{"compound": "NiGe", "system": "thin film exposing the (100) face, about 8 Å thick", "method": "LDA", "near-Fermi-level density of states (DOS, window half-width ≈ 0.2 eV) [states/eV per atom]": 0.549}
{"compound": "InAlGa2AsPSb2", "space_group": "Cm", "method": "HSE06", "theoretical electronic band gap [eV]": 1.25}
{"compound": "Si7C", "space_group": "P-43m, cubic", "system": "lithium atom occupying a silicon lattice site (LiSi) (next to 1 C), 1 in 28", "method": "r2SCAN", "substitution energy E_sub [eV]": 0.89}
{"compound": "Si2CGe", "space_group": "R3m", "system": "(11-20) surface, 3.4 Å film", "method": "PBEsol", "remark": "doubtful: it includes the strain energy of another functional's geometry", "surface formation energy [J m⁻²]": 0.61}
{"compound": "diamond cubic Si", "space_group": "Fd-3m", "system": "(110) surface, 13.6 Å film, hydrogen-capped", "method": "PBEsol", "remark": "doubtful: it includes the strain energy of another functional's geometry", "surface energy referenced to the bulk and molecular H2 [J m⁻²]": 0.187}
{"compound": "InSb2Ga6Al3P12", "space_group": "C2", "method": "PET-OMAD-S (machine-learned potential)", "remark": "doubtful: the cell and its end members may not have kept one structure", "ΔH_mix relative to InGa2AlP4 (Amm2) and SbGa2AlP4 (Amm2) [meV atom⁻¹]": -0.583}
{"compound": "Nb3Br8", "space_group": "R-3m, rhombohedral", "system": "freestanding sheet, 1 layer", "method": "PBE+D3(BJ)", "cleavage energy [J m⁻²]": 0.35}
{"compound": "TaCu(11-20) surface", "space_group": "R-3m, rhombohedral", "system": "6.9 Å film", "method": "PBEsol", "average nearest-neighbor distance [Å]": 2.579, "height difference between the highest and lowest nuclei in the film [Å]": 5.288, "shortest interatomic distance [Å]": 2.469}